Calculated properties

Crystal  Symmetry  System  Functional  Remark  Result
aluminium (Al)  Fm-3m, no. 225  (111) cleavage with N occupying interstitial sites on the fracture plane, N areal density 3.63 nm⁻², i.e. 1 per 4 in-plane primitive cells, uncharged cell, interlayer spacing 2.30 Å at the cut  RPBE on rescaled r²SCAN geometries  not checked against measurements  W_sep(with N) − W_sep(pure) per N atom for rigid cleavage -0.30 eV; ideal cleavage strength (rigid separation, estimated at the opening where the r2SCAN stress peaks) 12.2 GPa; peak traction change Δσ_max/σ_max,0 relative to the pure crystal (estimated at the r²SCAN peak opening) 13.1 %
elemental silicon (Si)  Fd-3m, no. 227  brittle cleavage along a (111) sheet of N solutes occupying Si lattice sites, N areal density 1.95 nm⁻², i.e. 1 per 4 in-plane primitive cells, uncharged cell, interlayer spacing 2.36 Å at the cut  r2SCAN  not checked against measurements  W_sep(with N) − W_sep(pure) per N atom for rigid cleavage -0.29 eV; σ_max of the rigid traction–separation curve 24.0 GPa; relative change in cohesive strength (peak traction) vs. the pure crystal 7.7 %
Co  P63/mmc  cleavage through a sheet of interstitial N in the (0001) plane, 4.78 N per nm² or 1 per 4 primitive cells of the plane, neutral cell, cut between atomic planes 1.98 Å apart  RPBE on rescaled PBEsol geometries  not checked against measurements  W_sep(with N) − W_sep(pure) per N atom for rigid cleavage -0.64 eV; maximum traction under rigid separation (estimated at the PBEsol peak-traction opening) 29.9 GPa; relative change in peak traction with respect to the pure crystal, estimated at the PBEsol peak opening 3.5 %